CsBiS2 (R3m) was studied in HSE, where its electron effective mass equals 0.25 electron masses. Within r²SCAN, stannite copper zinc germanium sulfide (+4.5% shear, axes [001] and [100]) is found to have a mean distance to the nearest neighbour of 2.270 Å, a shortest distance from Ge to its first shell of neighbours of 2.246 Å and a longest distance from Ge to its first shell of neighbours of 2.265 Å. Within M06-SX, AgAl$_5$CoCu (#156) is found to have a calculated band gap of 0.00 eV. Within GGA-PBEsol, Cr3In (Pm-3n) (remark: without LO-TO splitting) is found to have a highest zone-center phonon of 292 cm⁻¹. Within HSE, Ta3Nb2Fe (Cmmm) (spins alternating (010) planes) is found to have a density of states within about 0.4 eV of the Fermi level of 0.875 states/eV per atom and a largest spin moment on one atom of 2.820 μB. Cs3ErO8V2 (No. 164) was studied in mBEEF, where its calculated band gap equals 2.44 eV. Mo$_2$O$_6$TiV (#146) was studied in HSE (remark: doubtful), where its calculated band gap equals 0.00 eV. VW$_2$ (#139) was studied in OFR2, where its calculated band gap equals 0.00 eV. CoCu$_2$Sn$_4$ (#12) was studied in r²SCAN, where its density equals 8.399 g/cm³, its mean distance to the nearest neighbour equals 2.564 Å, its lattice constant a equals 12.33 Å, its lattice constant b equals 4.083 Å, its lattice constant c equals 5.376 Å and its β of the conventional cell equals 105.1 °. VNi (Pm-3m) was studied in PET-OMat-S (machine-learned potential) (remark: doubtful: the cell is unstable against strain in DFT), where its elastic constant C11 equals 156.4 GPa, its elastic constant C12 equals 193.6 GPa and its elastic constant C44 equals 67.00 GPa. Within r2SCAN+rVV10, Co$_4$Sc$_2$TiZr (#123) (under biaxial strain of +3.6% in the (100) plane) (remark: doubtful) is found to have a magnetic moment of 0.28 μB per atom. Within HSE, Cr$_{10}$W (#12) (under biaxial strain of +1% in the (010) plane) is found to have a density of states within about 0.4 eV of the Fermi level of 0.441 states/eV per atom, an energy relative to the unstrained cell of 4.260 meV/atom and a mean in-plane stress, positive in tension of 5.851 GPa. Within GGA-PBEsol, indium beta-alumina (Al$_{11}$InO$_{17}$) (+2% biaxial (10-10) strain at constant perpendicular cell length) is found to have an energy relative to the unstrained cell of 9.534 meV/atom and a mean in-plane stress, positive in tension of 6.789 GPa. Gd$_2$Mn$_2$O$_7$ (#12) (under uniaxial strain of -1.2% in the [100] direction) was studied in r²SCAN, where its density of states within about 0.4 eV of the Fermi level equals 0.212 states/eV per atom, its spin polarisation near the Fermi level equals 100 %, its largest spin moment on one atom equals 6.780 μB, its energy relative to the unstrained cell equals 0.847 meV/atom and its uniaxial stress, positive in tension equals -1.523 GPa. TaNb3Mo3Al (R3) (-0.75% biaxial strain in the (11-20) plane) was studied in GGA-PBEsol, where its volume equals 16.3 Å³ per atom. Within GLLB-SC, Hf$_3$S$_8$Zr (#166) (under uniaxial strain of +1.2% in the [1-100] direction) is found to have an electron effective mass of 0.54 electron masses. PtSe$_4$W (#166) was studied in LDA, where its calculated band gap equals 0.00 eV. Within r²SCAN, Cu2CeSi2 (I4/mmm) (pressurized to 8 GPa) is found to have a density of states within about 0.2 eV of the Fermi level of 0.814 states/eV per atom. CaInAlSe4 (I-4) (-2% biaxial strain in the (100) plane) was studied in OFR2 (remark: doubtful), where its hole mass (harmonic mean over directions) equals 0.617 m_e. AuW$_2$ (#12) was studied in HSE, where its volume equals 16.4 Å³ per atom. C$_2$SSbZr$_4$ (#187) was studied in WC, where its density of states within about 0.2 eV of the Fermi level equals 0.373 states/eV per atom. Within LAK, cubic antiperovskite Ca$_3$GeO (under an applied pressure of 1 GPa) is found to have an onset of strong absorption (10 per μm) of 1.169 eV, a reflectance at 589 nm of 33.45 %, a refractive index at 589 nm of 3.245, an extinction coefficient at 589 nm of 1.218, a refractive index at 193 nm of 1.147 and an extinction coefficient at 193 nm of 1.490. NbMoCu3Al3 (Pmm2) was studied in SCAN, where its density of states within about 0.2 eV of the Fermi level equals 0.533 states/eV per atom. CsCl-type InRh (#221) was studied in WC, where its density of states within about 0.2 eV of the Fermi level equals 0.622 states/eV per atom and its mean Fermi velocity equals 3.768 10⁵ m/s.